Computed values

Formula; Case; Functional; Remark; Result
a-Si3N4 with 4.3 NH2/nm² and 4.3 NH/nm²; "reaction N-H* + Ru(EtCp)2 → N-Ru(EtCp)* + EtCpH (Ru(EtCp)2 = bis(ethylcyclopentadienyl)ruthenium) at a full inhibitor layer of trichloro(propyl)silane (bound by Si(nPr)Cl3 + H* → SiC3H7Cl2* + HCl; 2.6 per nm²), less one molecule per cell,, surface cell area 1.16 nm²"; HSE06-D3(BJ)//r²SCAN+rVV10; "not checked against measurements; its edge-sharing tetrahedra may be unusually reactive; one patch of a glass that a learned potential made; the slab has a lower form"; "apparent activation energy relative to the separated reactants 3.06 eV; energy barrier with respect to the adsorbed state 3.87 eV; inhibitor-induced shift in transition-state energy (inhibited minus uninhibited surface, each at its best site) 1.39 eV; ΔE_rxn (separated reactants → adsorbed products) 2.23 eV; reaction energy from the separated reactants to the separated products 2.29 eV"
methylated a-SiO2 representing SiOCH, with surface densities of 2.8 nm⁻² for Si-CH3 and 1.4 nm⁻² for OH; "reaction O-[C3H9Si]* + Ru(acac)2(CO)2 → O-Ru(acac)(CO)2* + [C3H9Si]acac (Ru(acac)2(CO)2 = bis(acetylacetonato)dicarbonylruthenium) at a full inhibitor layer of (dimethylamino)trimethylsilane (bound by SiMe3(NMe2) + H* → SiC3H9* + C2H7N; 0.7 per nm²), surface cell area 1.45 nm²"; HSE06-D3(BJ)//r²SCAN+rVV10; "not checked against measurements; one patch of a glass that a learned potential made; the slab may have a lower form"; "apparent activation energy relative to the separated reactants 2.58 eV; energy barrier with respect to the adsorbed state 3.66 eV; ΔE_rxn (separated reactants → adsorbed products) 1.93 eV; reaction energy from the separated reactants to the separated products 1.71 eV"
clean tungsten (110) surface; "reaction Mo(NMe2)4 → Mo(NMe2)3* + NMe2* (Mo(NMe2)4 = tetrakis(dimethylamido)molybdenum) at a full inhibitor layer of (dimethylamino)trimethylsilane (bound by SiMe3(NMe2) → SiC5H14N* + ½ H2; 2.0 per nm²), less one molecule per cell,, surface cell area 1.48 nm²"; r²SCAN+rVV10; not checked against measurements; "apparent activation energy relative to the separated reactants -2.51 eV; energy barrier with respect to the adsorbed state 0.53 eV; inhibitor-induced shift in transition-state energy (inhibited minus uninhibited surface, each at its best site) 2.30 eV; ΔE_rxn (separated reactants → adsorbed products) -2.86 eV"
bare TiN(100); "reaction Mo(C6H6)2 → C12H11Mo* + H* (by C-H scission, on the surface's metal atoms) at a full inhibitor layer of acetic acid (bound by AcOH → C2H3O2* + ½ H2; 5.6 per nm²), 1.78 nm² cell"; rev-vdW-DF2//r²SCAN+rVV10; "not checked against measurements; a structure isn't fully relaxed; from a constrained structure, not a true saddle"; "apparent activation energy relative to the separated reactants 4.31 eV; inhibitor-induced shift in transition-state energy (inhibited minus uninhibited surface, each at its best site) 3.84 eV"
a-TiO2 (4.1 OH/nm²); "reaction [C5H5N]H* + Ru(EtCp)2 → [C5H5N]Ru(EtCp)* + EtCpH (Ru(EtCp)2 = bis(ethylcyclopentadienyl)ruthenium) at a full inhibitor layer of pyridine (bound by pyridine + H* → C5H6N*; 1.4 per nm²), less one molecule per cell,, surface cell area 1.46 nm²"; rev-vdW-DF2//r²SCAN+rVV10; "not checked against measurements; one patch of a glass that a learned potential made"; "apparent activation energy relative to the separated reactants 1.22 eV; energy barrier with respect to the adsorbed state 2.03 eV; ΔE_rxn (separated reactants → adsorbed products) 0.27 eV; reaction energy from the separated reactants to the separated products 0.91 eV"
clean copper (111) surface; "reaction [C2H5S]* + Ru(EtCp)2 → EtCp* + [C2H5S]Ru(EtCp) (Ru(EtCp)2 = bis(ethylcyclopentadienyl)ruthenium) at a full inhibitor layer of ethanethiol (bound by EtSH → C2H5S* + ½ H2; 6.1 per nm²), less one molecule per cell,, surface cell area 1.48 nm²"; rev-vdW-DF2//r²SCAN+rVV10; "not checked against measurements; a lower path may exist; from a constrained structure, not a true saddle"; "apparent activation energy relative to the separated reactants 3.53 eV; energy barrier with respect to the adsorbed state 4.22 eV"
a-HfO2 (6.7 OH/nm²); "reaction [C5H7O2]* + HfCp2Cl2 → Cl* + [C5H7O2]Hf(C5H5)2Cl* (HfCp2Cl2 = dichlorobis(cyclopentadienyl)hafnium) at a full inhibitor layer of acetylacetone (enol) (bound by Hacac + OH* → C5H7O2* + H2O; 3.3 per nm²), less one molecule per cell,, surface cell area 1.19 nm²"; HSE06-D3(BJ)//r²SCAN+rVV10; "not checked against measurements; one patch of a glass that a learned potential made"; "apparent activation energy relative to the separated reactants 0.32 eV; energy barrier with respect to the adsorbed state 1.08 eV; ΔE_rxn (separated reactants → adsorbed products) -0.17 eV"
fluorosilicate glass (SiOF) with 7 atomic percent fluorine (model composition Si36F8O68); reaction Si-F + HF → Si-F + HF of one molecule with one Si-F bond, single 1.58 Å bond chosen as typical, d(Si–F) = 1.58 Å and d(Si–O) = 1.60, 1.61, 1.61 Å at the attacked Si, leaving F coordinated to 1 Si; r²SCAN+rVV10; "barely checked against measurements; the glass is a bond-switching model; probably about 0.2 eV too low, to judge by coupled cluster on molecules"; "ETS (vs. free gas + empty glass) 1.10 eV; activation energy Ea from the lowest-energy pre-reaction state at the bond 1.53 eV"
hydroxylated monoclinic ZrO2(-111) with 4.5 bridging OH nm⁻²; "reaction [C4H9S]* + HfCl4 → Cl* + [C4H9S]HfCl3 at a full inhibitor layer of butanethiol (bound by BuSH + OH* → C4H9S* + H2O; 3.0 per nm²), less one molecule per cell,, surface cell area 1.33 nm²"; rev-vdW-DF2//r²SCAN+rVV10; "not checked against measurements; from a constrained structure, not a true saddle; the products lie above the transition state; the top may be a constrained point on the way into the layer"; apparent activation energy relative to the separated reactants -0.79 eV
amorphous Al2O3 with 7.2 OH per nm²; "reaction O-H* + MoCl5 → O-MoCl4* + HCl at a full inhibitor layer of iodoethane (bound by EtI + H* → C2H5* + HI; 4.5 per nm²), less one molecule per cell,, 1.11 nm² cell"; r²SCAN+rVV10; "not checked against measurements; one patch of a glass that a learned potential made; the slab has a lower form"; "apparent activation energy relative to the separated reactants -0.08 eV; energy barrier with respect to the adsorbed state 0.64 eV; inhibitor-induced shift in transition-state energy (inhibited minus uninhibited surface, each at its best site) 1.23 eV; ΔE_rxn (separated reactants → adsorbed products) -0.98 eV; reaction energy from the separated reactants to the separated products -0.74 eV"
bare Ru(0001); "reaction Ru(dmbd)(CO)3 → Ru(dmbd)(CO)2* + CO* (Ru(dmbd)(CO)3 = tricarbonyl(2,3-dimethylbutadiene)ruthenium) at a full inhibitor layer of bis(dimethylamino)dimethylsilane (bound by SiMe2(NMe2)2 → SiC6H17N2* + ½ H2; 1.9 per nm²), 1.57 nm² cell"; rev-vdW-DF2//r²SCAN+rVV10; "not checked against measurements; the inhibitors move aside, over an unknown barrier; the top may be a constrained point on the way into the layer"; apparent activation energy relative to the separated reactants 0.97 eV
La2Si2O7 glass; reaction La-O + H2O → La-OH + H-O of one molecule with one La-O bond, a single bond of length 2.75 Å selected for low TS energy, target La bound to 8 O, departing O bound to 1 Si plus 2 La at 92° and 98° from the bond; rev-vdW-DF2 on r²SCAN+rVV10 geometries; "barely checked against measurements; a learned potential made the glass; other bonds change too; probably about 0.2 eV too low, to judge by coupled cluster on molecules; the search is unsure in glasses with a metal; the attacked bond doesn't fully break; the product is barely a minimum"; "ETS (vs. free gas + empty glass) -0.60 eV; activation energy Ea from the lowest-energy pre-reaction state at the bond 0.14 eV"
clean molybdenum (110) surface; "reaction MoO2Cl2 → MoOCl2* + O* at a full inhibitor layer of butanoic acid (bound by nPrCOOH → C4H7O* + O* + ½ H2; 3.9 per nm²), surface cell area 1.54 nm²"; optB88-vdW//r²SCAN+rVV10; "not checked against measurements; a lower path may exist; the inhibitors move aside, over an unknown barrier; the top may be a constrained point on the way into the layer"; "apparent activation energy relative to the separated reactants -0.39 eV; inhibitor-induced shift in transition-state energy (inhibited minus uninhibited surface, each at its best site) 4.24 eV"
amorphous SiC:H dielectric whose H atomic fraction is 42% (represented by Si40C44H60); reaction Si-CH3 + NH3 → Si-NH2 + CH4 of one molecule with one Si-CH3 bond, arithmetic mean across 3 typical bonds; r²SCAN on r²SCAN+rVV10 geometries; "barely checked against measurements; the glass is a bond-switching model; probably about 0.2 eV too low, to judge by coupled cluster on molecules"; "ETS (vs. free gas + empty glass) 2.86 eV; activation energy Ea from the lowest-energy pre-reaction state at the bond 2.60 eV"
bare C54-TiSi2(001); "reaction MoCp2H2 → C10H11Mo* + H* (by C-H scission, with further changes of bonds; MoCp2H2 = bis(cyclopentadienyl)dihydridomolybdenum), 1.57 nm² cell"; rev-vdW-DF2//r²SCAN+rVV10; "r2SCAN+rVV10 missed its lab check on barriers; a higher saddle may lie on the way; the slab has a lower form"; apparent activation energy relative to the separated reactants -1.67 eV
Si44N62H26 model of a-SiN:H with 20% hydrogen content; reaction Si-H + H2O → Si-OH + H2 of one molecule with one Si-H bond, one 1.49 Å bond chosen for a low-energy saddle point, first coordination shell 1 H + 3 N around the attacked Si and 1 Si around the leaving H; rev-vdW-DF2 on r²SCAN+rVV10 geometries; "barely checked against measurements; the glass is a bond-switching model; probably about 0.2 eV too low, to judge by coupled cluster on molecules"; "ETS (vs. free gas + empty glass) 0.70 eV; activation energy Ea from the lowest-energy pre-reaction state at the bond 0.47 eV"